DFT results

compound, space group, functional, result
Al5CrZr, #123, r2SCAN, 4d-projected electron count per Zr site in the occupied bands 3.4; normalized first moment of the occupied Zr 4d projected density of states about EF -2.62 eV; 3d-projected electron count per Cr site in the occupied bands 5.4; normalized first moment of the occupied Cr 3d projected density of states about EF -2.06 eV; 3p-projected electron count per Al site in the occupied bands 2.1; normalized first moment of the occupied Al 3p projected density of states about EF -3.55 eV
AuAg3, #139, r2SCAN, 4d-projected electron count per Ag site in the occupied bands 9.9; normalized first moment of the occupied Ag 4d projected density of states about EF -4.70 eV; 5d-projected electron count per Au site in the occupied bands 9.8; normalized first moment of the occupied Au 5d projected density of states about EF -4.33 eV
Ga3Pt12Mn, #123, r2SCAN, 4p-projected electron count per Ga site in the occupied bands 2.1; normalized first moment of the occupied Ga 4p projected density of states about EF -5.01 eV
Cs3V4O8(TeO3)2Cl, Pnnm, r2SCAN+U, 5p-projected electron count per Cs site in the occupied bands 6.0; centre of gravity of the occupied Cs 5p states with respect to the top of the valence band -7.38 eV; 3d-projected electron count per V site in the occupied bands 3.0; centre of gravity of the occupied V 3d states with respect to the top of the valence band -4.11 eV; 5s-projected electron count per Te site in the occupied bands 1.3; centre of gravity of the occupied Te 5s states with respect to the top of the valence band -9.28 eV
AuCu9Pd2, #123, r2SCAN, 4d-projected electron count per Pd site in the occupied bands 9.5; normalized first moment of the occupied Pd 4d projected density of states about EF -3.02 eV; 3d-projected electron count per Cu site in the occupied bands 9.8; normalized first moment of the occupied Cu 3d projected density of states about EF -2.54 eV; 5d-projected electron count per Au site in the occupied bands 9.7; normalized first moment of the occupied Au 5d projected density of states about EF -5.19 eV
ZnScY, #194, r2SCAN, 4d-projected electron count per Y site in the occupied bands 2.7; normalized first moment of the occupied Y 4d projected density of states about EF -1.35 eV; 3d-projected electron count per Sc site in the occupied bands 1.8; normalized first moment of the occupied Sc 3d projected density of states about EF -1.05 eV; 3d-projected electron count per Zn site in the occupied bands 9.9; normalized first moment of the occupied Zn 3d projected density of states about EF -6.95 eV
Rb2K5O2Br3, I4/mmm, r2SCAN+rVV10, 4p-projected electron count per Rb site in the occupied bands 6.0; centre of gravity of the occupied Rb 4p states with respect to the top of the valence band -11.91 eV; 3p-projected electron count per K site in the occupied bands 6.0; centre of gravity of the occupied K 3p states with respect to the top of the valence band -13.94 eV; 2p-projected electron count per O site in the occupied bands 5.4; centre of gravity of the occupied O 2p states with respect to the top of the valence band -0.49 eV
VLiK2O4, #12, r2SCAN, 3p-projected electron count per K site in the occupied bands 6.0; centre of gravity of the occupied K 3p states with respect to the top of the valence band -11.60 eV; 3d-projected electron count per V site in the occupied bands 3.0; centre of gravity of the occupied V 3d states with respect to the top of the valence band -2.58 eV; 2p-projected electron count per O site in the occupied bands 5.0; centre of gravity of the occupied O 2p states with respect to the top of the valence band -1.48 eV
K5OBr2Cl, #71, r2SCAN+rVV10, 3p-projected electron count per Cl site in the occupied bands 5.8; centre of gravity of the occupied Cl 3p states with respect to the top of the valence band -4.11 eV
Ga3CuSr, #107, r2SCAN, 3d-projected electron count per Cu site in the occupied bands 9.7; normalized first moment of the occupied Cu 3d projected density of states about EF -3.29 eV; 4s-projected electron count per Ga site in the occupied bands 1.2; normalized first moment of the occupied Ga 4s projected density of states about EF -6.11 eV; 4p-projected electron count per Ga site in the occupied bands 2.4; normalized first moment of the occupied Ga 4p projected density of states about EF -2.91 eV
Ba2Ag5Ga4, Fmmm, r2SCAN, 5p-projected electron count per Ba site in the occupied bands 6.0; normalized first moment of the occupied Ba 5p projected density of states about EF -14.00 eV; 4d-projected electron count per Ag site in the occupied bands 9.8; normalized first moment of the occupied Ag 4d projected density of states about EF -5.20 eV; 4s-projected electron count per Ga site in the occupied bands 1.5; normalized first moment of the occupied Ga 4s projected density of states about EF -6.24 eV
PuOF, #129, r2SCAN+U, 6d-projected electron count per Pu site in the occupied bands 1.1; centre of gravity of the occupied Pu 6d states with respect to the top of the valence band -5.32 eV; 5f-projected electron count per Pu site in the occupied bands 5.2; centre of gravity of the occupied Pu 5f states with respect to the top of the valence band -0.87 eV; 2p-projected electron count per O site in the occupied bands 4.7; centre of gravity of the occupied O 2p states with respect to the top of the valence band -4.16 eV
ThNbN3, Cmcm, r2SCAN, 2p-projected electron count per N site in the occupied bands 3.9; centre of gravity of the occupied N 2p states with respect to the top of the valence band -3.00 eV
Sn5In4, #12, r2SCAN, 5s-projected electron count per In site in the occupied bands 1.3; normalized first moment of the occupied In 5s projected density of states about EF -4.91 eV; 5p-projected electron count per In site in the occupied bands 1.8; normalized first moment of the occupied In 5p projected density of states about EF -3.59 eV; 5s-projected electron count per Sn site in the occupied bands 1.5; normalized first moment of the occupied Sn 5s projected density of states about EF -6.80 eV
Sn4GaCu3La2, #115, r2SCAN, 4s-projected electron count per Ga site in the occupied bands 1.1; normalized first moment of the occupied Ga 4s projected density of states about EF -7.24 eV; 4p-projected electron count per Ga site in the occupied bands 2.2; normalized first moment of the occupied Ga 4p projected density of states about EF -4.21 eV; 5s-projected electron count per Sn site in the occupied bands 1.4; normalized first moment of the occupied Sn 5s projected density of states about EF -7.88 eV
Ru2DyBa3O9, #194, r2SCAN, 2p-projected electron count per O site in the occupied bands 5.0; centre of gravity of the occupied O 2p states with respect to the top of the valence band -3.37 eV